formula & space group & system & method & remark & result \\
\hline
rhombohedral NbSeSH & R3m & uniaxial [11-20] strain of -4.5%, laterally clamped & AM05 & - & directionally averaged hole effective mass (harmonic mean) 0.770 mₑ \\
trigonal Al5InAs3P3 & P3m1 & [11-20] axis strained uniaxially by -1.5% & GLLB-SC & - & directionally averaged hole effective mass (harmonic mean) 0.328 mₑ \\
monoclinic CsGeH & P21/m & - & LMBJ & - & directionally averaged hole effective mass (harmonic mean) 0.978 mₑ \\
TlNO2 & P3121 & +2.4% biaxial strain in the (0001) plane, other dimensions held & r2SCAN & doubtful & directionally averaged hole effective mass (harmonic mean) 2.878 mₑ \\
K2Sb2SSe3 & P1 & - & PBEsol & - & directionally averaged hole effective mass (harmonic mean) 1.035 mₑ \\
monoclinic germanium disulfide (GeS2) & P21/c & with the lattice vectors of SiS2 & r2SCAN & doubtful & directionally averaged hole effective mass (harmonic mean) 1.336 mₑ \\
monoclinic zirconia & P21/c & - & PBEsol & doubtful & directionally averaged hole effective mass (harmonic mean) 2.732 mₑ \\
rhombohedral cadmium metagermanate (CdGeO3) & R-3c & at p = 20 GPa & PBEsol+D3 & - & directionally averaged hole effective mass (harmonic mean) 1.857 mₑ \\
orthorhombic C4H6N2S2Sn & Pmmn & at p = 1 GPa & r2SCAN+rVV10+SOC & doubtful & directionally averaged hole effective mass (harmonic mean) 3.482 mₑ \\
Cs2PdSe2 & Immm & - & PBEsol & - & directionally averaged hole effective mass (harmonic mean) 1.029 mₑ \\
monoclinic Bi2Sr2O2Se3 & C2/m & (001) biaxial strain, ε = +1.5% & PBEsol & doubtful & directionally averaged hole effective mass (harmonic mean) 0.416 mₑ \\
cubic calcium fluoride & - & (110) biaxial strain, ε = -3% & r2SCAN & - & directionally averaged hole effective mass (harmonic mean) 1.855 mₑ; strain energy 12.64 meV per atom; mean in-plane stress σ∥ (positive = tensile) -5.275 GPa \\
orthorhombic Hg2Zn6S6TeSe & Imm2 & (001) biaxial strain, ε = -1.6% & r2SCAN & - & directionally averaged hole effective mass (harmonic mean) 0.292 mₑ; strain energy 2.792 meV per atom; mean in-plane stress σ∥ (positive = tensile) -1.214 GPa \\
double perovskite Ba2YSbO6 & Fm-3m & - & mBJ & doubtful & directionally averaged hole effective mass (harmonic mean) 1.633 mₑ \\
rhombohedral magnesium selenide (MgSe) & R3m & - & mBJ & - & directionally averaged hole effective mass (harmonic mean) 0.772 mₑ \\
rhombohedral GdOH & R-3m & biaxially strained by +3% in the (0001) plane, cell otherwise fixed & PBEsol+SOC & - & directionally averaged hole effective mass (harmonic mean) 0.782 mₑ; highest spin moment of any atom 6.737 μB; largest absolute orbital contribution to an atom's magnetic moment 0.019 μB \\
AlNbO4 & Cmcm & - & r2SCAN & - & directionally averaged hole effective mass (harmonic mean) 1.342 mₑ; polycrystalline shear modulus in the Voigt-Reuss-Hill approximation 51.98 GPa; Young's modulus E in the Hill approximation 134.0 GPa; νH 0.288; longitudinal sound velocity vl (polycrystalline) 6.351 km s⁻¹; speed of sound (shear waves, polycrystal) 3.463 km s⁻¹ \\
orthorhombic KAsZr2O6 & Amm2 & at p = 6 GPa & PBEsol & - & directionally averaged hole effective mass (harmonic mean) 1.791 mₑ \\
tetragonal Cu2CaO2 & I41/amd & - & r2SCAN+D4 & - & directionally averaged hole effective mass (harmonic mean) 0.620 mₑ \\
monoclinic C26H16O2 & P21/c & (010) biaxial strain, ε = +3% & r2SCAN+D3(BJ)-ATM & - & directionally averaged hole effective mass (harmonic mean) 2.307 mₑ; strain energy 0.745 meV per atom; mean in-plane stress σ∥ (positive = tensile) 0.354 GPa \\
monoclinic C5H4N2O2 & P21/m & - & r2SCAN+D3(BJ)-ATM & doubtful & directionally averaged hole effective mass (harmonic mean) 8.182 mₑ \\
zinc-blende SiGe & F-43m & +2% uniaxial strain along [001] & r2SCAN & - & directionally averaged hole effective mass (harmonic mean) 0.154 mₑ; strain energy 3.150 meV per atom; applied uniaxial stress (σ > 0 for tension) 2.471 GPa \\
monoclinic Si2H4O2SSe & Pc & - & LDA & - & directionally averaged hole effective mass (harmonic mean) 2.840 mₑ \\
rhombohedral IGZO (InGaZnO4) & R3m & biaxially strained by +3% in the (11-20) plane, cell otherwise fixed & BLYP & - & directionally averaged hole effective mass (harmonic mean) 0.794 mₑ; strain energy 20.93 meV per atom; mean in-plane stress σ∥ (positive = tensile) 8.196 GPa \\
C26H8Br2F14N2O4 & P-1 & at 2 GPa & mBEEF & doubtful & directionally averaged hole effective mass (harmonic mean) 4.754 mₑ \\
IrBiS & P213 & -3.6% uniaxial strain along [001] & TASK & doubtful & directionally averaged hole effective mass (harmonic mean) 0.393 mₑ \\
K2Al3 & I4/mmm & - & HLE16 & - & directionally averaged hole effective mass (harmonic mean) 0.889 mₑ \\
orthorhombic MgPbS2 & Pmmn & - & TASK & - & directionally averaged hole effective mass (harmonic mean) 0.568 mₑ \\
rhombohedral Sr2NaKCl6 & R3 & [11-20] axis strained uniaxially by +0.75% & r2SCAN & doubtful & directionally averaged hole effective mass (harmonic mean) 1.710 mₑ \\
monoclinic Ag3P11 & Cm & at p = 1.5 GPa & vdW-DF3-opt1 & - & directionally averaged hole effective mass (harmonic mean) 0.353 mₑ \\
monoclinic H8Mn3P2O12 & P21/c & - & r2SCAN+rVV10 & not the ground state; doubtful & directionally averaged hole effective mass (harmonic mean) 6.162 mₑ \\
orthorhombic Pb2CaTe3 & Immm & [010] axis strained uniaxially by +1% & TASK & - & directionally averaged hole effective mass (harmonic mean) 0.208 mₑ \\